According to RPBE ΔSCF on r²SCAN+rVV10 geometries, a C atom (bonded to H, 2 C and Mg; one of 5 alike) of intact adsorbed MgCp2 on Ir(111)-(2×2) with 0.25 ML of O in fcc sites (surface coverage 0.98 nm⁻²) (remark: not checked against measurements; partly dissociated, with a bond stretched by over 18%) has a core-level C 1s binding-energy shift (relative to C bonded to H, 2 C and Mg in gaseous MgCp2, after adding the adsorbate-free surface's work function) of -0.57 eV. At the PBE0-D3(BJ) level, gaseous GeCl3(dmp) (dmp: 3-dimethylaminopropyl) shows a shortest Ge-Cl distance (centre to ligand) of 2.140 Å, a longest Ge-Cl distance (centre to ligand) of 2.175 Å, a Ge-C distance (centre to ligand) of 1.944 Å, a Ge-N distance (centre to ligand) of 2.891 Å, an intrinsic atomic orbital charge on the central Ge of 1.01 e and a Bader charge on the central Ge of 1.84 e. At the one-shot HSE06 on r²SCAN+rVV10 orbitals and geometries level, a free-standing (-111) film of 5 cation layers cut from monoclinic (P21/c) ZrO2 (with 5 H2O taken up on each face per 44 Å² cell) (remark: this method missed its lab check; some molecules are loosely bound and turn easily; sensitive to the arrangement of H; the k-mesh can miss a band edge) shows an ionisation energy (from the bulk band edge, mean of both faces) of 6.49 eV. According to RPBE//rev-vdW-DF2, the reaction SiH3I* → SiH3* + I* on Si-terminated tetragonal WSi2(112) (remark: the reactant is unbound in this method, so this means little) has an activation barrier from the adsorbed reactant of 0.22 eV. According to optB88-vdW//rev-vdW-DF2, the overall reaction TaCl5(g) + 5 Al(CH3)3(g) → Ta(s) + 5 Al(CH3)2Cl(g) + 5 CH3(g) (remark: this method missed its lab check, putting depositions too far uphill) has an electronic reaction energy of 6.90 eV, a reaction free energy with each gas at 1 bar (200 °C) of 3.68 eV, a reaction free energy with each gas at 1 bar (300 °C) of 3.10 eV and a reaction free energy with each gas at 1 bar (400 °C) of 2.52 eV. At the scalar-relativistic CCSD(T) level, a neutral P atom interacting with a neutral Nb atom in vacuum (lowest-energy state found, with respect to the isolated atoms) (remark: not checked against measurements) shows an interaction energy (0.25 Å apart) of 6857.0 eV, an interaction energy (0.3 Å apart) of 4480.9 eV, an interaction energy (0.35 Å apart) of 3103.5 eV, an interaction energy (0.4 Å apart) of 2239.7 eV, an interaction energy (0.45 Å apart) of 1614.6 eV and an interaction energy (0.5 Å apart) of 1173.1 eV. According to r²SCAN-D4//ωB97X-D3(BJ), dissociative ionization of gaseous AlCl2(OH2) by electron impact to give AlCl2 + H2O⁺ + 2 e⁻ (remark: not checked against measurements) has a thermochemical threshold energy at 0 K of 13.21 eV. At the r2SCAN meta-GGA level, an O atom (bonded to 1 In, 1 Ga and 1 Zn; 2.85 Å from the defect) at interstitial H (charge -1; as H on metal; nearest metals Zn at 1.6 Å, Zn at 2.0 Å, In at 2.7 Å, Ga at 2.8 Å and Zn at 3.1 Å) in a-InGaZnO4 cooled at a rate of 270 × 10¹² K/s (remark: such values missed their lab check; a learned potential made the glass; usually not the lowest form at this charge; includes a lasting rearrangement of the glass; the sign means little, as η is near 1) shows a quadrupole coupling C_Q of ¹⁷O of 4.35 MHz and a field-gradient asymmetry η of 0.90. At the r²SCAN+rVV10 level, the reaction imidazole → N2C3H3* + H* (by N-H scission) on amorphous Al2O3 with 7.2 OH/nm² (1.11 nm² supercell) (remark: this method missed its lab check on barriers; one patch of a glass that a learned potential made; the slab has a lower form) shows an activation barrier (from the adsorbed state) of 1.75 eV and a transition-state energy (relative to the separated reactants) of 0.20 eV. At the r²SCAN+rVV10 on rescaled rev-vdW-DF2 geometries level, Al/Rh-terminated RhAl(110) with one Rh atom 2.3 Å below the surface replaced by Ti (remark: the same calculation in rev-vdW-DF2 missed its lab check on pure metals) shows a substitution energy (Ti taken from solid Ti, Rh returned to solid Rh) of 1.51 eV and a segregation energy (from the like site 4.3 Å deep, negative if this site is favored) of -1.03 eV. According to DFT (PBEsol), coherently strained W on Zr(0001) (remark: the same calculation in r2SCAN+rVV10 missed its lab check on wetting; a layer relaxed to another structure in this method) has an energy per atom to add monolayer 3 from the unstrained bulk metal of 1.00 eV. According to collision-limit rate theory on PW6B95-D3(BJ)//ωB97X-D3(BJ), the ligand-exchange reaction Co(tmeda)Cl2(g) + AlH3(g) → CoH(tmeda)Cl(g) + AlH2Cl(g) (tmeda: tetramethylethylenediamine) (remark: not checked against measurements; no saddle was found, and the real rate may be far lower; the pair may be trapped as a complex) has a log10 of an upper bound on the rate constant in cm³ molecule⁻¹ s⁻¹ (100 °C, high-pressure limit) of -11.2, a log10 of an upper bound on the rate constant in cm³ molecule⁻¹ s⁻¹ (200 °C, high-pressure limit) of -10.5, a log10 of an upper bound on the rate constant in cm³ molecule⁻¹ s⁻¹ (300 °C, high-pressure limit) of -10.0 and a log10 of an upper bound on the rate constant in cm³ molecule⁻¹ s⁻¹ (400 °C, high-pressure limit) of -9.7. According to r²SCAN with semicore states, an O atom (bonded to 2 In and 2 Zn at 2.04 to 2.21 Å) in amorphous In-Zn-O with In:Zn = 1:3 (no defects, quench #2) (remark: such values missed their lab check; a learned potential made the glass; the sign means little, as η is near 1) has a quadrupole coupling C_Q of ¹⁷O of -2.78 MHz. At the RPBE//rev-vdW-DF2 level, SiH3SiH2* on Si-terminated C54-TiSi2(111) with 3.7 preadsorbed N(CH3)2* per nm² (surface cell area 1.36 nm²) (remark: the same calculation in rev-vdW-DF2 missed its lab check on clean surfaces) shows a formation energy (against SiH4(g) and H2(g)) of 0.98 eV and a change in adsorption energy from the clean surface (positive if weaker) of 0.85 eV. At the r²SCAN with half a core hole level, an O atom (neighbours Zn at 1.97 Å (which has 4 O), In at 2.11 Å (5 O), In at 2.16 Å (6 O), In at 2.52 Å (6 O)) in amorphous In-Ga-Zn oxide (In:Ga:Zn = 5:1:3) (defect-free, quenched sample 1, 1 eV broadening, energy scale calibrated to ZnO's measured peak) (remark: such values missed their lab check; a learned potential made the glass) shows an onset of the O K-edge absorption (where the cross-section reaches 0.25 Mb) of 531.43 eV, a centroid of the O K-edge absorption (over 528 to 548 eV) of 538.36 eV, a peak energy of the O K-edge absorption (1st of 4 peaks) of 533.1 eV, a peak energy of the O K-edge absorption (2nd of 4 peaks) of 535.9 eV, a peak energy of the O K-edge absorption (3rd of 4 peaks) of 540.0 eV and a peak energy of the O K-edge absorption (4th of 4 peaks) of 545.5 eV. At the r2SCAN meta-GGA level, carbon at an interstitial site in zinc-blende GeSi (space group F-43m) (an ordered alloy, charge 0, C2v symmetry, local vibrational mode: the highest of 3) shows a harmonic wavenumber of 980 cm-1, a harmonic wavenumber (64-site cell, one k-point) of 1004 cm-1 and a harmonic wavenumber (¹³C in place of ¹²C at the defect's C) of 948 cm-1.